4H-SiC, Ru_i, 4H polytype, charge -1, spin 1/2, about C1 symmetry, nucleus: Si with 4 C at 1.86 to 2.00 Å and 1 Ru at 2.29 Å, 2.29 Å from the atom with the most spin / HSE06 / net spin on the atom (in its Voronoi cell): 0.004 electrons / net s spin on the atom (in its PAW sphere): -0.002 electrons / net p spin on the atom (in its PAW sphere): -0.005 electrons / net d spin on the atom (in its PAW sphere): 0.004 electrons
diamond cubic Si, Au_Si–Se_Si complex, charge +2, spin 1/2, about Cs symmetry, nucleus: Si with 4 Si at 2.35 to 2.37 Å, 7.82 Å from the atom with the most spin, mean of 2 alike / HSE06 / net spin on the atom (in its Voronoi cell): 0.019 electrons / net s spin on the atom (in its PAW sphere): 0.001 electrons / net p spin on the atom (in its PAW sphere): 0.007 electrons / net d spin on the atom (in its PAW sphere): 0.001 electrons
HfZrO4 [Pc], La on Hf's site next to a vacancy of O, polar orthorhombic phase, Hf and Zr in alternate (001) planes, charge 0, spin 1/2, on the O site with 2 Hf and 1 Zr at a mean 2.11 Å, about C1 symmetry, nucleus: Hf with 6 O at 2.03 to 2.22 Å, 3.6 Å from the atom with the most spin / DD-PBE0 on HSE06 geometries / net spin on the atom (in its Voronoi cell): 0.143 electrons
monoclinic HfO2 [P21/c, #14], N_O–Li_i complex, charge -1, spin 1/2, on the O site with 4 Hf at a mean 2.20 Å, about C1 symmetry, nucleus: Hf with 7 O at 2.04 to 2.26 Å, 5.76 Å from the atom with the most spin / r2SCAN on HSE06 geometries (remark: this charge is never the stable one) / net spin on the atom (in its Voronoi cell): 0.016 electrons
rutile SnO2, Ru_Sn, charge +1, spin 3/2, about D2h symmetry, nucleus: Ru with 6 O at 1.95 to 1.98 Å, part of the defect and with the most spin / HSE06 / net spin on the atom (in its Voronoi cell): 2.169 electrons / net s spin on the atom (in its PAW sphere): 0.010 electrons / net p spin on the atom (in its PAW sphere): 0.007 electrons / net d spin on the atom (in its PAW sphere): 2.129 electrons
monoclinic ZrO2 [P21/c], Cl on O's site next to a vacancy of O, charge +2, spin 1/2, on the O site with 3 Zr at a mean 2.09 Å and the O site with 3 Zr at a mean 2.09 Å, about C1 symmetry, nucleus: Zr with 6 O at 2.03 to 2.29 Å and 1 Cl at 2.55 Å, 6.07 Å from the atom with the most spin / HSE06 / net spin on the atom (in its Voronoi cell): 0.015 electrons / net s spin on the atom (in its PAW sphere): 0.003 electrons / net p spin on the atom (in its PAW sphere): 0.001 electrons / net d spin on the atom (in its PAW sphere): 0.008 electrons
cubic Y2O3, Hf_Y–H_i complex, charge -1, spin 1/2, on the Y site with 6 O at a mean 2.28 Å, about C1 symmetry, nucleus: Y with 6 O at 2.25 to 2.38 Å, 3.8 Å from the atom with the most spin / r2SCAN on HSE06 geometries / net spin on the atom (in its Voronoi cell): 0.157 electrons
hexagonal La2O3 [P-3m1], Al on La's site next to Y on La's site, charge -1, spin 1/2, about Cs symmetry, nucleus: La with 7 O at 2.34 to 2.74 Å, 6.64 Å from the atom with the most spin, mean of 2 alike / DD-PBE0 on HSE06 geometries / net spin on the atom (in its Voronoi cell): 0.004 electrons
zinc-blende GaP [F-43m, #216], Si_Ga–Si_Ga complex, charge +1, spin 1/2, about C2v symmetry, nucleus: Si with 4 P at 2.28 to 2.31 Å, part of the defect and with the most spin, mean of 2 alike / DD-PBE0 on HSE06 geometries / net spin on the atom (in its Voronoi cell): 0.159 electrons